Computed values

Task: estimate the HSE06 result for an As dangling bond (backed by one Al, one Ga and one In) with added SH near the interface of Al2O3 on As-terminated In0.5Ga0.5As(001) (distance from interface 1 1.1 Å, within In0.5Ga0.5As, upper (001) face ending in As and adjoining Al2O3) (remark: one site in one model; the site was built around H, so may be tight; a lower structure may be missing; the passivant doesn't stay bonded at the defect; the defect moves or rebonds away from this site; not checked against measurements).
Answer: passivation reaction energy (negative if exothermic) exchanging atoms with orthorhombic S8 and H2 molecules (Fermi level at mid-gap of In0.5Ga0.5As) -0.65 eV and passivation reaction energy (negative if exothermic) from H2S, releasing 1/2 H2, Fermi level at mid-gap of In0.5Ga0.5As -0.23 eV

Q: What does HSE06 give for near-interface Si dangling bond (N3 backbonds) + SH, Si3N4 on polar GaN (GaN(000-1)/a-Si3N4, N face, interface 2, distance 5.1 Å into a-Si3N4) (remark: one site in one model; the site was built around H, so may be tight; a lower structure may be missing; the passivant also bonds to other atoms; its rebonding leaves an atom further out short of a bond; its depth differs with its charge; not checked against measurements)?
A: The passivation reaction energy (negative if exothermic) exchanging atoms with orthorhombic S8 and H2 molecules (Fermi level at mid-gap of GaN) is -1.41 eV and the passivation reaction energy (negative if exothermic) from H2S, releasing 1/2 H2, Fermi level at mid-gap of GaN is -0.98 eV.